Computed values

Rh(acac)3* ⟶ Rh(CH$_3$C(O)CHC(CH$_2$)O)(acac)2* + H* over Rh(211) at a precoverage of 4.5 Si nm⁻², 1.78 nm² cell, acac: acetylacetonate by harmonic transition-state theory on RPBE//rev-vdW-DF2 (remark: may be too fast, as any rise to the separated fragments isn't counted) → log10 of the reaction probability per collision from the gas (300 °C) -21.9
H-abstraction step Mo((CH$_3$)$_3$CN)2(N(CH$_3$)$_2$)2* → Mo((CH$_3$)$_3$CN)2(CH$_3$NCH$_2$)(N(CH$_3$)$_2$)* + H* on Mo(110) with a CO precoverage of 9.1 per nm², 1.75 nm² cell by harmonic transition-state theory on optB88-vdW//rev-vdW-DF2 (remark: the same calculation in rev-vdW-DF2 missed its lab check on clean surfaces' barriers; any barrier to entering the layer is left out; may be too fast, as any rise to the separated fragments isn't counted) → log10 of the reaction probability per collision from the gas (300 °C, if the layer doesn't block it) 0.0
loss of one H atom from adsorbed HCOOH to the Ru(10$\bar{1}$5) surface, leaving COOH* and H*, at an oxygen precoverage of 8.9 atoms per nm², 1.35 nm² cell by harmonic transition-state theory on RPBE//rev-vdW-DF2 (remark: the layer rearranges into a higher form than its reference, and a lower one may exist; the search may have missed a lower arrangement of the layer; any barrier to entering the layer is left out) → log10 of the reaction probability per collision from the gas (300 °C, if the layer doesn't block it) -11.1
dissociation of adsorbed CH$_3$CH$_2$I into adsorbed CH$_3$CHI and H on CO-precovered Ir(111) (7.8 CO per nm²), 1.03 nm² cell by harmonic transition-state theory on optB88-vdW//rev-vdW-DF2 (remark: the same calculation in rev-vdW-DF2 missed its lab check on clean surfaces' barriers; the barrier may be too high, as the path starts above the reactants' lowest state; the layer rearranges into a higher form than its reference, and a lower one may exist) → log10 of the reaction probability per collision from the gas (300 °C, if the layer doesn't block it) -10.8